DFT results

crystal, system, functional, remark, ΔE_rxn (electronic) [eV], "reaction free energy ΔG(T = 200 °C, pi = 1 bar for each gas) [eV]", "reaction free energy ΔG(T = 300 °C, pi = 1 bar for each gas) [eV]", "reaction free energy ΔG(T = 400 °C, pi = 1 bar for each gas) [eV]"
the reaction WO2Cl2(g) + H2O(g) → W(s) + 3/2 O2(g) + 2 HCl(g), -, RPBE//rev-vdW-DF2, "this method missed its lab check, putting depositions too far uphill", 8.07, 6.99, 6.80, 6.61
reaction Cu(hfac)2(g) + 14 (CH3)2NNH2(g) → Cu(s) + 14 CH3NCH2(g) + 6 HCN(g) + 4 CO(g) + 13 H2(g) + 4 N2(g) + 12 HF(g), hfac: hexafluoroacetylacetonate, r2SCAN+rVV10//rev-vdW-DF2, "this method missed its lab check, putting depositions too far uphill", 16.18, -16.35, -22.01, -27.72
MoCl5 + Si3H8 reaction MoCl5(g) + 3/2 Si3H8(g) → MoSi2(s) + 5/2 SiCl2(g) + 6 H2(g), -, rev-vdW-DF2, "this method missed its lab check, putting depositions too far uphill", -1.88, -5.42, -6.07, -6.74
reaction Ni(iPr-dad)2(g) + 12 NH3(g) → Ni(s) + 16 HCN(g) + 26 H2(g), "iPr-dad: 1,4-diisopropyl-1,4-diazabutadiene", rev-vdW-DF2, "this method missed its lab check, putting depositions too far uphill", 35.62, 10.28, 6.31, 2.27
reaction ZrCp2Cl2(g) + 2 SiH3CH3(g) → ZrSi2(s) + 2 CpH(g) + 2 CH4(g) + 2 HCl(g), -, rev-vdW-DF2, "this method missed its lab check, putting depositions too far uphill", 2.53, 0.80, 0.43, 0.06
reaction Ir(hfac)(CO)2(g) + 15/4 O2(g) → Ir(s) + 5/2 CF2O(g) + 9/2 CO2(g) + HF(g), hfac: hexafluoroacetylacetonate, rev-vdW-DF2, "this method missed its lab check, putting depositions too far uphill", -16.53, -18.82, -19.28, -19.75
reaction Cu(acac)2(g) + 6 Al(CH3)2Cl(g) → CuAl(s) + 2 Al(acac)(CH3)2(g) + 3 Al(CH3)Cl2(g) + 5 CH3(g), acac: acetylacetonate, RPBE//rev-vdW-DF2, "this method missed its lab check, putting depositions too far uphill", 3.84, 1.88, 1.56, 1.24
reaction 48/5 Ti5Si3(s) + Ti(N(CH3)2)2Cl2(g) → 36/5 Ti5Si4(s) + TiCl2(s) + 6 TiH2(s) + 4 TiC(s) + 2 TiN(s), -, rev-vdW-DF2, "this method missed its lab check, putting depositions too far uphill", -14.68, -13.36, -12.89, -12.42
the reaction TiF4(g) + 3 SiH4(g) → TiSi2(s) + SiF4(g) + 6 H2(g), -, rev-vdW-DF2, "this method missed its lab check, putting depositions too far uphill", -1.53, -2.93, -3.19, -3.46
reaction Co(Me-amd)2(g) + 2 SiH4(g) → CoSi2(s) + C2H4(g) + C2H2(g) + 4 HCN(g) + 8 H2(g), "Me-amd: N,N'-dimethylacetamidinate", r2SCAN+rVV10//rev-vdW-DF2, "this method missed its lab check, putting depositions too far uphill", 8.40, 0.09, -1.34, -2.79
reaction 2 Ni(CH2CHCH2)Cp(g) + 31 Al(CH3)2Cl(g) → Ni2Al3(s) + 25/2 AlCp(g) + 31/2 Al(CH3)Cl2(g) + 97/2 H2(g), -, rev-vdW-DF2, "this method missed its lab check, putting depositions too far uphill", 33.04, 6.81, 2.97, -0.96
reaction 11/3 Ni2Al3(s) + Ni(tmeda)Cl2(g) → 25/3 NiAl(s) + 2 AlN(s) + 2 C(s) + 1/3 [AlCl3]2(g) + 4 CH4(g), tmeda: tetramethylethylenediamine, RPBE//rev-vdW-DF2, "this method missed its lab check, putting depositions too far uphill", -9.40, -12.21, -12.70, -13.18
reaction Pt(CH3)3Cp(g) + 71/4 O3(g) → Pt(s) + 8 CO2(g) + 21/4 H2(g) + 71/4 O2(g) + 7/4 H2O(g), -, RPBE//rev-vdW-DF2, "this method missed its lab check, putting depositions too far uphill", -62.11, -71.52, -73.37, -75.19
reaction Co(tmeda)Cl2(g) + 1/2 (CH3)3CNH2(g) → Co(s) + 5/6 tmeda(g) + 1/2 CH3C(CH2)NH2(g) + 7/12 C2H4(g) + 1/3 HCN(g) + 2 HCl(g), tmeda: tetramethylethylenediamine, RPBE//rev-vdW-DF2, "this method missed its lab check, putting depositions too far uphill", 1.94, -0.38, -0.79, -1.19
reaction 3 Hf(N(CH3)2)4(g) + 5 (CH3)2NNH2(g) → Hf3N4(s) + 17 CH3NCH2(g) + 12 H2(g) + NH3(g), -, RPBE//rev-vdW-DF2, "this method missed its lab check, putting depositions too far uphill", 8.38, -9.74, -12.74, -15.77
reaction 31 Ni(acac)2(g) + 12 SiHCl3(g) + 43 H2(g) → Ni31Si12(s) + 62 CH2CCHCCH(g) + 36 HCl(g) + 124 H2O(g), acac: acetylacetonate, RPBE//rev-vdW-DF2, "this method missed its lab check, putting depositions too far uphill", 205.41, 79.94, 55.42, 31.15